At the r2SCAN+rVV10 level, the band of the skeletal bend at Mo bonded to five C and N (mixed with the skeletal bend at C bonded to Mo and O; 2 modes per cell) at the reacting site after the step Mo(CO)6 → Mo(CO)5* + CO on β-Si3N4(0001) with 6.0 NH2 and 6.0 NH per nm² (1.5 nm² cell) (remark: such values missed their lab check in r2SCAN+rVV10; the product may have lower forms) shows an intensity-weighted average harmonic wavenumber of 645 cm-1 and a harmonic wavenumber after deuteration (H → D) of 646 cm-1.
According to ωB97X-D3(BJ), gaseous BBr3 (name: boron tribromide) has a harmonic frequency 1 of 6 (lowest to highest) of 152 cm-1, a harmonic frequency 2 of 6 (lowest to highest) of 153 cm-1, a harmonic frequency 3 of 6 (lowest to highest) of 289 cm-1, a harmonic frequency 4 of 6 (lowest to highest) of 390 cm-1, a harmonic frequency 5 of 6 (lowest to highest) of 862 cm-1 and a harmonic frequency 6 of 6 (lowest to highest) of 863 cm-1.